formula  symmetry  system  functional  result
In$_{2}$AlN$_{3}$  P-3m1  at 2 GPa  DFT-PBEsol  calculated smallest direct gap 1.008 eV
CdB$_{4}$Ga  Pmmm  -  DFT-r2SCAN  calculated density 5.997 g cm⁻³; mean nearest-neighbour distance 2.048 Å; a-axis lattice constant 3.109 Å; b-axis lattice constant 3.713 Å; lattice parameter c 5.405 Å; average distance from the Ga site to its 12 nearest neighbors 2.577 Å